Q: What does HISS give for an O vacancy with added NH near the interface of amorphous HfO2 on amorphous In2O3 (2.4 Å into the amorphous In2O3 from interface 1) (remark: one site in one model; a metastable level in HSE06; the glass itself may hold the carrier; the passivant doesn't stay bonded at the defect; includes a wider rearrangement of the stack; its depth differs with its charge; the same calculation in HSE06 missed its lab check)?
A: The thermodynamic transition level ε(+2/+1) relative to the valence band maximum of amorphous In2O3 is 2.22 eV.